Simulation summary

- PdCl2 (space group P-3): r2SCAN+rVV10 total magnetic moment per atom 0.00 μB/atom
- La2Fe17 (space group R-3m): r²SCAN total magnetic moment per atom 2.31 μB/atom
- Ge2ClF7 (space group R3m): r2SCAN+D4 total magnetic moment per atom 0.00 μB/atom
- GdTiSbO6 (space group P312): r²SCAN (remark: the magnetic order is undecided) total magnetic moment per atom 0.78 μB/atom
- In3SbSeS2 (space group P3m1): r2SCAN+rVV10 total magnetic moment per atom 0.00 μB/atom
- Lu2NbO5(OH) (space group P21): r²SCAN total magnetic moment per atom 0.00 μB/atom
- SrNi4O5 (space group R-3m): r²SCAN total magnetic moment per atom 0.00 μB/atom
- Mo2O3 (space group Fddd): r2SCAN+U total magnetic moment per atom 0.00 μB/atom
- EuZr4S5 (space group P-6m2): r²SCAN (remark: the magnetic order is undecided) total magnetic moment per atom 0.71 μB/atom
- Rb2PtAs2 (space group Cmcm): HSE06 total magnetic moment per atom 0.25 μB/atom
- MgCdS2 (space group I-42d): r2SCAN+rVV10 total magnetic moment per atom 0.00 μB/atom
- KAgH2 (space group I-42d): HSE06 total magnetic moment per atom 0.00 μB/atom
- PbAlB2O5F (space group Cm): r²SCAN total magnetic moment per atom 0.00 μB/atom
- K4AuTlSn3 (space group Cc): PBE total magnetic moment per atom 0.00 μB/atom
- Co4I3Br3Cl2 (space group P2): r2SCAN+U+rVV10 total magnetic moment per atom 0.00 μB/atom
- Li4NCl (space group R-3m): r2SCANh total magnetic moment per atom 0.00 μB/atom